{"formula": "Ta₃Nb₅As₃P₅", "sg": "Cm", "case": "neutral interstitial hydrogen atom, pure-element reservoirs, 32-atom supercell", "xc": "HSE06 hybrid DFT", "remark": "doubtful: it includes the strain energy of another functional's geometry", "defect formation enthalpy ΔH_f [eV]": -0.09}
{"formula": "CsLiSeO₄", "sg": "F4̄3m", "xc": "HSE06+BSE", "binding energy E_bind of the lowest momentum-direct exciton [eV]": 2.443, "refractive index n at 589 nm with electron-hole interaction": 1.631}
{"formula": "Co₈Fe₅RuNi₂", "sg": "Fmm2", "xc": "HSE06 hybrid DFT", "net magnetization [Bohr magnetons per atom]": 2.07}
{"formula": "TaPt₃Se₆Te₂", "sg": "P3m1", "case": "neutral tellurium-on-platinum antisite defect (site 3 of 3), supercell of 36 atoms", "xc": "HSE06+D3(BJ)", "D(E) averaged from about 0.4 eV below to about 0.4 eV above E_F [states/eV per atom]": 0.267}
{"formula": "MgCd₄Se₅", "sg": "I4̄", "xc": "PET-OMat-S (machine-learned potential)", "enthalpy of formation [eV/atom]": -0.75}
{"formula": "SrMnF5", "sg": "C2/c", "case": "S substituting for F (site 1 of 3), 1 in 20", "xc": "HSE06 hybrid DFT", "remark": "not the ground state", "calculated largest energy gap near the Fermi level [eV]": 2.006, "calculated energy gap between occupied and unoccupied states [eV]": 2.006, "total magnetization of the cell [Bohr magnetons]": 15, "maximum local spin moment [Bohr magnetons]": 3.441}
{"formula": "Au₄In₃Sn₃", "sg": "P3m1", "xc": "r2SCAN meta-GGA", "unit-cell parameter a [Å]": 4.536, "c [Å]": 13.28}
{"formula": "TaW₂Mo", "sg": "F4̄3m", "case": "neutral molybdenum-on-tungsten antisite defect (next to 4 Mo and 4 W), pure-element reservoirs, 32-atom supercell", "xc": "r2SCAN meta-GGA", "defect formation enthalpy ΔH_f [eV]": 0.09}
{"formula": "Sr₅InAl₈", "sg": "R3̄m", "case": "calcium dopant on a strontium site (18-fold site), 1 of 20 replaced", "xc": "r2SCAN meta-GGA", "D(E) averaged from about 0.4 eV below to about 0.4 eV above E_F [states/eV per atom]": 0.416}
{"formula": "Bi₂Ge₂O₇", "sg": "C2/m", "xc": "DFT (PBEsol)", "remark": "without LO-TO splitting", "highest Γ-point phonon frequency [cm-1]": 888}
{"formula": "MgAgBi", "sg": "F-43m", "xc": "DFT-LDA", "remark": "doubtful: it includes the strain energy of another functional's geometry", "enthalpy of formation [eV/atom]": -0.16}
{"formula": "HfZrSe₃Te", "sg": "C2/m", "case": "free-standing 2D crystal, N = 2 layers", "xc": "rVV10", "remark": "doubtful: the cells may differ in a second way, such as a distortion that only some of them made, so their differences needn't come from the stated change", "valence band maximum below the vacuum level [eV]": 5.34}